First-principles data

crystal	space group	system	functional	remark	result
ZrCuSn	Pnma	r2SCAN structure, axes b < a < c	HSE06 hybrid DFT	-	mean Fermi velocity 5.34 ×10⁵ m/s
CH3C(O)CHCC* → CH2C(O)CHCC* + H* on the Si-terminated CoSi2(111) surface	-	-	r2SCAN+rVV10//rev-vdW-DF2	not checked against measurements; the surface itself rearranges	reaction energy (each species adsorbed separately) 0.32 eV
gas-phase reaction Ta((CH3)3CN)(N(CH3)2)3 → Ta(CH3C(CH3)N)(N(CH3)2)3 + CH3	-	-	ωB97M-V//PBE0-D3(BJ)	not checked against measurements	reaction enthalpy at 298 K 309.2 kJ/mol
gaseous Rh(CO)2(NO)⁺	-	doublet, cation of: dicarbonyl(nitrosyl)rhodium	ωB97X-D3(BJ)	-	zero-point energy 0.628 eV; lowest harmonic wavenumber 55 cm-1; highest harmonic wavenumber 2303 cm-1